First-principles data

Crystal; Symmetry; Case; Theory; Theoretical energy gap [eV]
Sc3RuRh2Ga3; P-62m; (10-10) slab, d_slab = 12.6 Å; BEEF-vdW; 0.0
ZnCd3Te4; P-43m; -; N12-SX; 1.6